Calculated properties

formula  space group  theory  computed minimum direct band gap [eV]
monoclinic cesium orthotitanate  C2/m  HSE  2.209
CsAuS2O8  P-1  evGW0@PBEsol  5.270